DFT results

a free-standing (-101) film of 8 cation layers cut from monoclinic (P21/c) HfO2, with 1 × (O replaced by 2 Cl) on each face per 35 Å² cell; r²SCAN+rVV10 (remark: not checked against measurements); diagonal component of the surface stress tensor along the 5.18 Å cell edge (tension positive): 1.03 N/m; tension-positive surface stress at right angles to the cell's 5.18 Å side: 0.79 N/m; unsigned shear surface stress along the cell's 5.18 Å side: 0.01 N/m